{"compound": "Mo2Zn(10-10)", "space_group": "P-3m1, #164", "system": "d_slab = 19.1 Å", "method": "DFT (LDA)", "calculated band gap [eV]": 0.00}
{"compound": "TaCoCuAl", "space_group": "F-43m", "system": "(110) surface, 10.5 Å film", "method": "optB86b-vdW", "calculated band gap [eV]": 0.00}
{"compound": "HfIrCoIn(110)", "space_group": "F-43m, #216", "system": "d_slab = 6.7 Å", "method": "HSEsol", "calculated band gap [eV]": 0.00}
{"compound": "V2CrS6", "space_group": "C2/m", "system": "sheet, 2 layers", "method": "DFT (LDA)", "calculated band gap [eV]": 0.00}
{"compound": "Ni3AuZn2", "space_group": "P4/mmm", "system": "(110) surface, 5.9 Å film", "method": "DFT (r2SCAN)", "calculated band gap [eV]": 0.00}
{"compound": "LaAuAs(11-20)", "space_group": "P63/mmc, #194", "system": "d_slab = 8.8 Å", "method": "DFT (PBEsol)", "calculated band gap [eV]": 0.00}
{"compound": "CoPt3(100)", "space_group": "I4/mmm, #139", "system": "d_slab = 7.6 Å", "method": "BEEF-vdW", "calculated band gap [eV]": 0.00}
{"compound": "InGaS2Se", "space_group": "Cmc21, #36", "method": "HSE06+D3", "calculated band gap [eV]": 2.50}
{"compound": "MgScAu2", "space_group": "Fm-3m", "system": "(110) surface, 9.3 Å film", "method": "HSE12s", "calculated band gap [eV]": 0.00}
{"compound": "Pd6AuIn5", "space_group": "Immm, #71", "method": "vdW-DF2", "calculated band gap [eV]": 0.00}
{"compound": "TaAsO5", "system": "(100) film, about 10 Å thick (on the ordered crystal's own axes), with S for the outermost O", "method": "hybrid DFT (HSE06)", "calculated band gap [eV]": 2.47}
{"compound": "Fe6Co5Ni", "space_group": "P-3m1", "system": "(10-10) surface, 3.4 Å film", "method": "hybrid DFT (HSE06)", "calculated band gap [eV]": 0.00}
{"compound": "Ti2W", "space_group": "P21/m, #11", "method": "hybrid DFT (HSE06)", "calculated band gap [eV]": 0.00}
{"compound": "SrAgTeBr", "space_group": "P4/nmm", "method": "hybrid DFT (HSE06)", "calculated band gap [eV]": 1.95}
{"compound": "RbKBi2O4", "space_group": "C2, #5", "method": "hybrid DFT (HSE06)", "calculated band gap [eV]": 3.05}
{"compound": "AuAg4In", "space_group": "P3m1, #156", "method": "HSEsol", "calculated band gap [eV]": 0.00}
{"compound": "SrMgZn(001)", "space_group": "P4/nmm, #129", "system": "d_slab = 8.0 Å", "method": "HSE03", "calculated band gap [eV]": 0.00}
{"compound": "Bi2SbTe(11-20)", "space_group": "R-3m, #166", "system": "d_slab = 6.9 Å", "method": "hybrid DFT (HSE06)", "calculated band gap [eV]": 0.00}
{"compound": "InGa3", "system": "(100) film, about 8 Å thick ({110} on the underlying tetragonal axes), with Sn for the outermost Ga", "method": "hybrid DFT (HSE06)", "calculated band gap [eV]": 0.00}
{"compound": "Bi4SSeTe4", "space_group": "Cm", "method": "M06-SX", "calculated band gap [eV]": 1.32}
{"compound": "BaSr2Bi2", "space_group": "P-3m1, #164", "method": "QSGW", "calculated band gap [eV]": 1.14}
{"compound": "Ga2Ge2O7", "space_group": "C2/c, #15", "method": "hybrid DFT (HSE06)", "calculated band gap [eV]": 4.74}
{"compound": "NbW2S4Te2", "space_group": "Cm, #8", "system": "free-standing 2D crystal, 1 ML", "method": "DFT (r2SCAN)", "calculated band gap [eV]": 0.00}
{"compound": "Hf2Ni4ZnAl(10-10)", "space_group": "P-3m1, #164", "system": "d_slab = 10.5 Å", "method": "hybrid DFT (HSE06)", "calculated band gap [eV]": 0.00}
{"compound": "Co3Ag2Cu2(100)", "space_group": "I4mm, #107", "system": "d_slab = 6.6 Å", "method": "DFT (PBEsol)", "calculated band gap [eV]": 0.00}
{"compound": "Sc6AsS5(010)", "space_group": "C2/m, #12", "system": "d_slab = 16.5 Å", "method": "hybrid DFT (HSE06)", "calculated band gap [eV]": 0.00}
{"compound": "RuIr", "space_group": "Pmma", "method": "PBEsol+DMFT", "calculated band gap [eV]": 0.00}
{"compound": "Sr2Sb2Te(100)", "space_group": "I4/mmm, #139", "system": "d_slab = 6.4 Å", "method": "DFT (r2SCAN)", "calculated band gap [eV]": 0.00}
{"compound": "BaZn2Sb2(100)", "space_group": "P4/nmm, #129", "system": "d_slab = 12.6 Å", "method": "hybrid DFT (HSE06)", "calculated band gap [eV]": 0.00}
{"compound": "Cr5MnRh6(010)", "space_group": "Cmmm, #65", "system": "d_slab = 16.9 Å", "method": "DFT (r2SCAN)", "remark": "not the ground state", "calculated band gap [eV]": 0.00}
{"compound": "YNiCuSi2(100)", "space_group": "I-4m2, #119", "system": "d_slab = 11.8 Å", "method": "DFT (PBEsol)", "calculated band gap [eV]": 0.00}
{"compound": "SrAg4Ge2", "space_group": "Cmmm, #65", "method": "HISS", "calculated band gap [eV]": 0.00}